Q: What does r2SCAN meta-GGA give for NbO2F [Imma]?
A: The net spin moment is 0.0 μB/atom.

Task: estimate the r2SCAN+rVV10 result for NaTh2B3N6 [P-1].
Answer: net spin moment 0.0 μB/atom

Task: estimate the r2SCAN meta-GGA result for cubic Ca2Si.
Answer: net spin moment 0.0 μB/atom

Q: What does r2SCAN meta-GGA give for Mn3Ir9B4 [P-6m2]?
A: The net spin moment is 0.0 μB/atom.

Q: What does r2SCAN+rVV10 give for Ti5As2 [Pnma] (remark: the magnetic order is undecided)?
A: The net spin moment is 0.1 μB/atom.

Task: estimate the r2SCAN meta-GGA result for CuGaAl2O5 [Pnma].
Answer: net spin moment 0.0 μB/atom

Task: estimate the r2SCAN meta-GGA result for La3FeTl [P63/mmc].
Answer: net spin moment 0.1 μB/atom

Q: What does r2SCAN+rVV10 give for Zn4InP5 [Pm]?
A: The net spin moment is 0.0 μB/atom.